Calculations on Pt₅AlP (P4/mmm, no. 123) with DFT-PBEsol yield a resistivity of a square wire of width 8 nm at 300 K of 46.7 uOhm cm.
Calculations on YAlSi (Cmcm) with DFT-PBEsol yield a resistivity of a square wire of width 8 nm at 300 K of 26.7 uOhm cm.
With DFT-PBEsol, we obtain for Y2IrH2 (I4/mmm) a resistivity of a square wire of width 8 nm at 300 K of 13.2 uOhm cm.
Calculations on La₂AlSi₂ (Immm, no. 71) with DFT-PBEsol yield a resistivity of a square wire of width 8 nm at 300 K of 59.3 uOhm cm.
With DFT-PBEsol, we obtain for Ti₂Si₂SbTe (P4mm, no. 99) a resistivity of a square wire of width 8 nm at 300 K of 41.3 uOhm cm.
Calculations on L12 ThIn₃ with DFT-PBEsol yield a resistivity of a square wire of width 8 nm at 300 K of 21.0 uOhm cm.
Calculations on YNiCu₄ (P6̄m2, no. 187) with DFT-PBEsol yield a resistivity of a square wire of width 8 nm at 300 K of 16.1 uOhm cm.
With DFT-PBEsol, we obtain for Pt₂Be (I4/mmm, no. 139) a resistivity of a square wire of width 8 nm at 300 K of 9.4 uOhm cm.
With DFT-PBEsol, we obtain for Y₂BeZn₂Si (P3m1, no. 156) a resistivity of a square wire of width 8 nm at 300 K of 48.0 uOhm cm.
Calculations on TiSiS (P4/nmm, no. 129) with DFT-PBEsol yield a resistivity of a square wire of width 8 nm at 300 K of 48.8 uOhm cm.
Calculations on La₂TeI₂ (R3̄m, no. 166) with DFT-PBEsol yield a resistivity of a square wire of width 8 nm at 300 K of 64.9 uOhm cm.
Calculations on Sc₃Zr₂S₄ (P3̄m1, no. 164) with DFT-PBEsol yield a resistivity of a square wire of width 8 nm at 300 K of 58.5 uOhm cm.
With DFT-PBEsol, we obtain for fluorite-type niobium dihydride (Fm3̄m, no. 225) a resistivity of a square wire of width 8 nm at 300 K of 22.6 uOhm cm and a phonon-limited mass resistivity at 300 K of 76.4 μΩ cm g/cm³.
With DFT-PBEsol, we obtain for MgZr3N (Pm-3m) a resistivity of a square wire of width 8 nm at 300 K of 50.5 uOhm cm.
With DFT-PBEsol, we obtain for CaCdN (P4/nmm, no. 129) a resistivity of a square wire of width 8 nm at 300 K of 20.7 uOhm cm.
Calculations on TlCu₂Se₂ (I4/mmm, no. 139) with DFT-PBEsol yield a resistivity of a square wire of width 8 nm at 300 K of 42.4 uOhm cm.
Calculations on VGa₃ (I4/mmm, no. 139) with DFT-PBEsol yield a resistivity of a square wire of width 8 nm at 300 K of 56.8 uOhm cm.
With DFT-PBEsol, we obtain for Hf2SnC MAX phase (P63/mmc) a resistivity of a square wire of width 8 nm at 300 K of 24.8 uOhm cm.
With DFT-PBEsol, we obtain for MgRuGe (P4/nmm, no. 129) a resistivity of a square wire of width 8 nm at 300 K of 33.7 uOhm cm.
With DFT-PBEsol, we obtain for NaHgBi (F4̄3m, no. 216) a resistivity of a square wire of width 8 nm at 300 K of 77.5 uOhm cm.
With DFT-PBEsol, we obtain for Hf₃N₂S (P6̄m2, no. 187) a resistivity of a square wire of width 8 nm at 300 K of 29.2 uOhm cm.
Calculations on LiMgPdAl (F4̄3m, no. 216) with DFT-PBEsol yield a resistivity of a square wire of width 8 nm at 300 K of 16.0 uOhm cm.
With DFT-PBEsol, we obtain for HfCd (P4/nmm, no. 129) a resistivity of a square wire of width 8 nm at 300 K of 31.2 uOhm cm.
Calculations on PtAu (P6₃/mmc, no. 194) with DFT-PBEsol yield a resistivity of a square wire of width 8 nm at 300 K of 12.2 uOhm cm.
Calculations on CaTi2N3 (P-3m1) with DFT-PBEsol yield a resistivity of a square wire of width 8 nm at 300 K of 57.0 uOhm cm.
Calculations on Os₂AgAu₂Al₃ (P4/mmm, no. 123) with DFT-PBEsol yield a resistivity of a square wire of width 8 nm at 300 K of 18.0 uOhm cm.
With DFT-PBEsol, we obtain for BaCo₂Al₉ (P6/mmm, no. 191) a resistivity of a square wire of width 8 nm at 300 K of 26.6 uOhm cm.
With DFT-PBEsol, we obtain for Ti₄C (R3̄m, no. 166) a resistivity of a square wire of width 8 nm at 300 K of 49.6 uOhm cm.
With DFT-PBEsol, we obtain for Sc₄N₃S (R3̄m, no. 166) a resistivity of a square wire of width 8 nm at 300 K of 28.8 uOhm cm.
Calculations on ZrBeSi (P-6m2) with DFT-PBEsol yield a resistivity of a square wire of width 8 nm at 300 K of 51.4 uOhm cm.
With DFT-PBEsol, we obtain for RhPtBe₂ (Fm3̄m, no. 225) a resistivity of a square wire of width 8 nm at 300 K of 13.8 uOhm cm.
Calculations on CaSnAs (P4/nmm) with DFT-PBEsol yield a resistivity of a square wire of width 8 nm at 300 K of 45.8 uOhm cm.